Simulation summary

Task: estimate the r2SCAN+rVV10 result for BiNbSb₂Te₆ in P3̄m1.
Answer: heat of formation -0.1 eV atom⁻¹

Q: What does DFT (r2SCAN) give for SmAgUO₅ in R3m (remark: 4f moments left out)?
A: The net magnetization is 0.0 μB per atom.

Task: estimate the DFT (r2SCAN) result for Ta₂Mn₃Co in R3̄m.
Answer: magnetic anisotropy field μ₀H_K calculated self-consistently with r²SCAN 23.3 T, dimensionless magnetic hardness calculated self-consistently with r²SCAN 3.32, (BH)max upper limit (r2SCAN, self-consistent) 223 kJ/m³ and μ_0M (r2SCAN) 1.06 T

Q: What does r2SCAN+rVV10 give for MgCoSb2 in P3?
A: The maximum local moment m_max is 1.98 μ_B and the abs(P(E_F)) is 32 %.

Task: estimate the DFT (r2SCAN) result for Ba₂NiIrO₆ in R3̄m.
Answer: B_0 114 GPa

Q: What does DFT (r2SCAN) give for BeB₂O₄ in R3̄?
A: The heat of formation is -2.7 eV atom⁻¹.

Task: estimate the r2SCAN+rVV10 result for PbTiO₄ in Cmmm.
Answer: volume per atom 12 A^3/atom

Task: estimate the DFT (r2SCAN) result for LiBe2BO4 in I-4.
Answer: modulus of rigidity (G) 140 GPa and modulus of elasticity 344 GPa

Task: estimate the hybrid DFT (HSE06) result for Ag₂SnTe₃ in Fddd.
Answer: calculated band gap 0.0 eV
Measurements on Ag2SnTe3 (phase not stated) find a band gap of 0.08 eV (thermal gap, transport).

Task: estimate the DFT (r2SCAN) result for W2CuSn in P3.
Answer: crystal density 12.00 g/cm³, signed distance to the hull of all other phases (positive above) 71 meV per atom, cohesive energy of the solid 5.70 eV atom⁻¹ and N(E_F) 0.32 per eV per atom

Q: What does r2SCAN+rVV10 give for TiSbSe3 in Pnma?
A: The heat of formation is -0.8 eV atom⁻¹.

Task: estimate the r2SCAN+U result for MnTiGeO₆ in Pmn2₁.
Answer: net magnetization 0.0 μB per atom

Task: estimate the DFT (r2SCAN) result for ThFe10Ge2 in Immm.
Answer: modulus of rigidity (G) 70 GPa and modulus of elasticity 180 GPa

Q: What does r2SCAN+U+rVV10 give for CuVMoI₆ in Fdd2?
A: The heat of formation is -0.5 eV atom⁻¹.

Task: estimate the DFT (r2SCAN) result for BiGaO3 in R-3.
Answer: heat of formation -1.6 eV atom⁻¹

Q: What does hybrid DFT (HSE06) give for ZrV2O4 in P4122?
A: The average altermagnetic spin splitting (HSE06) is 0.024 eV.